GGA-PBEsol gives Pd4Cu3In2 (C2/m) a density of states within about 0.2 eV of the Fermi level of 0.372 states/eV per atom. HSE gives a (001)-oriented surface of Hf2Ni3Cu4 (C2/m) (6.0 Å slab) a density of states within about 0.2 eV of the Fermi level of 0.607 states/eV per atom. GGA-PBEsol predicts that a (001)-oriented surface of LaNiCu2 (P-1) (18.0 Å slab) has a density of states within about 0.2 eV of the Fermi level of 0.603 states/eV per atom. GGA-PBEsol gives a (100)-oriented surface of La3As2S (Immm) (8.5 Å slab) a density of states within about 0.2 eV of the Fermi level of 0.503 states/eV per atom. HISS+SOC gives a (010) film of Sc3In2Se6 (about 12 Å thick (on the ordered crystal's own axes), with Bi for the outermost In) a density of states within about 0.2 eV of the Fermi level of 0.227 states/eV per atom. GGA-PBEsol predicts that Y4Ag2ZnAl (R-3m) has a density of states within about 0.2 eV of the Fermi level of 0.967 states/eV per atom, a shear modulus (Hill average) of 27.39 GPa, a Young's modulus (Hill average) of 72.85 GPa, an elastic constant C11 of 115.8 GPa, an elastic constant C12 of 55.24 GPa and an elastic constant C13 of 43.67 GPa. vdW-DF3-opt2 gives a (010)-oriented surface of Au4CuGa (Cmmm) (10.9 Å slab) a density of states within about 0.2 eV of the Fermi level of 0.326 states/eV per atom. LDA gives a (010) film of Ti3Ir2NiIn2Al (about 13 Å thick (on the ordered crystal's own axes)) (remark: doubtful: the average over energy may be far from the value at the Fermi level itself, and can even change the other way) a density of states within about 0.2 eV of the Fermi level of 0.781 states/eV per atom. r²SCAN+SOC predicts that the (110) surface of Au3Cu2Ge (P4/mmm) (4.4 Å film) (remark: doubtful) has a density of states within about 0.2 eV of the Fermi level of 0.315 states/eV per atom. PBEsol+D4 predicts that the (110) surface of AmP (Fm-3m) (8.0 Å film) has a density of states within about 0.2 eV of the Fermi level of 1.325 states/eV per atom, a spin polarisation near the Fermi level of 98.98 % and a largest spin moment on one atom of 5.926 μB. r²SCAN gives TiTaZnC (R3m) a density of states within about 0.2 eV of the Fermi level of 0.581 states/eV per atom and a mean Fermi velocity of 3.374 10⁵ m/s. vdW-DF2 predicts that a (100)-oriented surface of FePt (C2/m) (17.3 Å slab) has a density of states within about 0.2 eV of the Fermi level of 0.766 states/eV per atom, a spin polarisation near the Fermi level of -57.86 % and a largest spin moment on one atom of 3.006 μB. HSE predicts that a (110)-oriented surface of Co2ZnGe (P4/mmm) (10.0 Å slab) has a density of states within about 0.2 eV of the Fermi level of 0.452 states/eV per atom. BEEF-vdW predicts that a thin film exposing the (100) face of CuNiO2 (approximately 7 Å thick, indexed in the unit cell of the ordered structure) has a density of states within about 0.2 eV of the Fermi level of 0.257 states/eV per atom, a spin polarisation near the Fermi level of 48.24 % and a largest spin moment on one atom of 1.225 μB. r²SCAN+D3(BJ)+SOC gives a (001)-oriented surface of LaPdIn2 (Cmcm) (14.9 Å slab) a density of states within about 0.2 eV of the Fermi level of 0.545 states/eV per atom. GGA-PBEsol gives a (100)-oriented surface of CoNi2Zn (I4/mmm) (3.5 Å slab) a density of states within about 0.2 eV of the Fermi level of 1.412 states/eV per atom, a spin polarisation near the Fermi level of -66.35 % and a largest spin moment on one atom of 1.682 μB.